Computed values

Crystal	Symmetry	Theory	Frequency of the lowest Γ-point optical mode (negative values denote imaginary frequencies) [1/cm]
Sc₃AlN₄	I4/mmm	PET-MAD-S 1.6 (machine-learned potential)	62.41
Na₂Li₂SSe	R3m	DFT (PBEsol)	82.94
Pb₂SSe	R-3m	DFT (PBE)	35.04
Re₂HgGa	P4/mmm	PET-OMat-S (machine-learned potential)	73.62